First-principles data

CdTaSbO6 (space group P-31c); DFT-HSE06; calculated direct gap Eg^dir: 4.58 eV; calculated E_gap with SO coupling: 4.27 eV; calculated minimum direct band gap with spin-orbit coupling: 4.56 eV